First-principles data

At the PW91 level, the (110) surface of bcc In (10.5 Å film) shows a work function φ of 3.73 eV. In experiments on In (phase not stated), the work function is 4.12 eV (polycrystal or average over low-index faces). According to DFT (r2SCAN), the (001) surface of FeS (Pnma) (11.1 Å film) (remark: doubtful) has a work function φ of 5.30 eV. At the DFT (r2SCAN) level, the (10-10) surface of trigonal AgAl (P-3m1, #164) (7.7 Å film) shows a work function φ of 4.26 eV. At the DFT (LDA) level, the (11-20) surface of hexagonal SiPb (P63mc, #186) (6.6 Å film) shows a work function φ of 5.01 eV. At the DFT (PBEsol) level, the (001) surface of α-Sr2VO4 (I4/mmm) (18.9 Å film) (remark: doubtful) shows a work function φ of 1.83 eV. According to DFT (PBEsol), the (001) surface of orthorhombic Ta2NbSi6 (C222, #21) (13.1 Å film) has a work function φ of 4.25 eV. At the DFT (PBE) level, the (001) surface of GaNbSi2 (P21) (5.0 Å film) shows a work function φ of 4.78 eV. According to DFT (LDA), a 2D slab of rhombohedral Ge2WCrTe6 (R3, #146) (1 layer) has a work function φ of 4.76 eV. According to DFT (PBEsol), the (11-20) surface of hexagonal TaP (P-6m2, #187) (10.0 Å film) has a work function φ of 3.94 eV. At the PBE+D3(BJ) level, a 2D slab of monoclinic TaNbS4 (P2/m, #10) (1 layer) shows a work function φ of 5.27 eV. At the vdW-DF-cx level, the (010) surface of orthorhombic SnSi2CGe2 (Imm2, #44) (5.8 Å film) shows a work function φ of 4.80 eV. According to DFT (PBE), the (111) surface of L12 Pd3Fe (6.6 Å film) has a work function φ of 4.90 eV. At the DFT (PBEsol) level, the (100) surface of orthorhombic TiVO4 (Cmmm, #65) (12.9 Å film) shows a work function φ of 5.72 eV. At the DFT (PBE) level, the (100) surface of monoclinic W3Mo2 (C2/m, #12) (6.5 Å film) shows a work function φ of 4.35 eV. At the DFT (PBEsol) level, the (100) surface of orthorhombic PtNiSi2 (Pmn21, #31) (5.2 Å film) shows a work function φ of 4.77 eV. At the r2SCAN+rVV10 level, the (100) surface of NbMoAs4 (C2/m) (12.6 Å film) shows a work function φ of 4.90 eV. At the DFT (PBEsol) level, the (11-20) surface of hexagonal RuIr (P-6m2, #187) (6.8 Å film) shows a work function φ of 4.71 eV. According to DFT (PBEsol), the (010) surface of ZrTiGe2 (Amm2) (3.9 Å film) has a work function φ of 4.03 eV. According to DFT (PBE), the (11-20) surface of hexagonal AgIn (P-6m2, #187) (9.7 Å film) has a work function φ of 3.91 eV. At the HSEsol level, a slab cut parallel to the (001) plane of YbTe (about 12 Å thick, with Cd for the outermost Yb) (remark: doubtful: this k-mesh is coarse for a metal) shows a work function φ of 5.30 eV. According to optB88-vdW, the (010) surface of orthorhombic TiVSi4 (Amm2, #38) (3.5 Å film) has a work function φ of 4.80 eV. At the DFT (PBE) level, the (010) surface of PdTeSe (P21/c) (12.8 Å film) shows a work function φ of 4.81 eV. At the DFT (LDA) level, a 2D slab of CdFeBr4 shows a work function φ of 5.50 eV. According to DFT (PBEsol), the (10-10) surface of NiAs-type CrSb (13.9 Å film) has a work function φ of 4.78 eV. According to DFT (LDA), the (100) surface of orthorhombic HfZrN (Pmn21, #31) (6.6 Å film) has a work function φ of 2.92 eV. At the DFT (r2SCAN) level, the (100) surface of tetragonal Ni3IrGe2Si2 (I4mm, #107) (4.6 Å film) shows a work function φ of 4.92 eV. According to rVV10, the (001) surface of ε-Ti2N (6.0 Å film) has a work function φ of 3.52 eV. According to DFT (PBEsol), a slab cut parallel to the (111) plane of CoSi2 (about 9 Å thick) has a work function φ of 5.24 eV. According to DFT (PBEsol), Cl substituting for S (next to 2 Hf and 1 Sn) in a sheet of HfSnS4 (6.25% Cl) has a work function φ of 5.60 eV. At the DFT (PBE) level, the (110) surface of half-Heusler YPtSb (13.9 Å film) shows a work function φ of 3.55 eV. At the WC level, the (010) surface of orthorhombic TiSi (Cmmm, #65) (8.2 Å film) shows a work function φ of 3.34 eV. At the WC level, the (100) surface of HfNiSi2 (Pmn21) (7.7 Å film) shows a work function φ of 4.02 eV.